Computed values

1. MgZn3Te4 in P-43m: r2SCAN+rVV10 mean atomic volume 29 Å3/atom
2. OH$_{2}$Cl$_{2}$ in No. 8: rev-vdW-DF2 total magnetic moment per atom 0.0 Bohr magnetons per atom
3. KZnHfF$_{7}$ in No. 63: DFT (PBE) E$_{f}$ -3.2 eV/atom
4. CdNi2O4 in I41/amd: r2SCAN+U D$_{calc}$ 6.35 g/cm3, ΔE vs. competing phases 20 meV per atom
5. Os$_{3}$P in No. 194: DFT (PBE) E$_{f}$ 0.6 eV/atom
6. Li$_{2}$Mn$_{3}$CrO$_{8}$ in No. 12: DFT (r2SCAN) E$_{f}$ -2.2 eV/atom
7. Hg2SnSe4 in Pmn21: r2SCAN+rVV10 shear modulus 14 GPa, Young's modulus 36 GPa
8. Tl$_{2}$Ba$_{2}$Se$_{3}$ in No. 166, gap: HSE06, wavelength: 589, thickness: 500: an independent-particle absorption spectrum (r2SCAN+rVV10, shifted to HSE06's gap) calculated absorption onset relative to the band gap 0.34 eV, spread of the absorption onset energy E$_{onset}$ between polarisations 0.23 eV, absorption coefficient at 589 nm 0.00 per μm, theoretical maximum solar cell efficiency for a film 500 nm thick 10.7 %
9. NaW$_{2}$O$_{6}$ in No. 107: r2SCAN+U D$_{calc}$ 6.68 g/cm3, ΔE vs. competing phases 78 meV per atom, N(E$_{F}$) 0.08 per eV per atom
10. ordered Sr$_{2}$Hg$_{0.5}$Cd$_{0.5}$Sn in No. 166: DFT (r2SCAN) D$_{calc}$ 5.70 g/cm3, ΔE vs. competing phases 10 meV per atom, E$_{coh}$ per atom 2.58 eV/atom
11. RbClO3 in R3m: DFT (PBE) E$_{f}$ -0.7 eV/atom [measured: formation enthalpy = -392 kJ/mol (298 K)]
12. Si$_{2}$OBr$_{6}$ in No. 102: DFT (r2SCAN) D$_{calc}$ 2.82 g/cm3, ΔE vs. competing phases 26 meV per atom, E$_{coh}$ per atom 3.48 eV/atom
13. α-LiAlO2 in R-3m: DFT (PBE) E$_{f}$ -2.7 eV/atom [measured: LiAlO2 (phase not stated): formation enthalpy = -1189.6 kJ/mol (298 K)]
14. Cu$_{2}$WSe$_{4}$ in No. 121: r2SCAN+rVV10 mean atomic volume 23 Å3/atom
15. ZnAl2SnN4 in I-4: r2SCANh mean atomic volume 12 Å3/atom
16. Zr$_{3}$Ru$_{3}$P$_{2}$S in No. 189: DFT (PBE) D$_{calc}$ 8.07 g/cm3, ΔE vs. competing phases 106 meV per atom, E$_{coh}$ per atom 6.46 eV/atom, N(E$_{F}$) 0.41 per eV per atom
17. BaMnO$_{2}$ in No. 152: DFT (PBE) mean atomic volume 17 Å3/atom
18. Li2Se in P63mc: DFT (r2SCAN) total magnetic moment per atom 0.0 Bohr magnetons per atom
19. La2Rh in Pnma: DFT (PBE) D$_{calc}$ 7.38 g/cm3, ΔE vs. competing phases 27 meV per atom, E$_{coh}$ per atom 5.27 eV/atom, N(E$_{F}$) 1.01 per eV per atom
20. LuSeI in No. 59: hybrid DFT (HSE06) calculated energy band gap 3.1 eV
21. Cs$_{6}$Pd$_{2}$Pt in No. 189: DFT (PBE) D$_{calc}$ 5.00 g/cm3, ΔE vs. competing phases 48 meV per atom, E$_{coh}$ per atom 1.88 eV/atom
22. Ba$_{2}$Mg$_{17}$ in No. 166: DFT (r2SCAN) E$_{f}$ -0.1 eV/atom
23. KIr2SnSb in P4/nmm: DFT (r2SCAN) D$_{calc}$ 8.58 g/cm3, ΔE vs. competing phases 100 meV per atom, E$_{coh}$ per atom 4.43 eV/atom, N(E$_{F}$) 0.28 per eV per atom
24. PdVSiO5 in Cmme: r2SCAN+U mean atomic volume 12 Å3/atom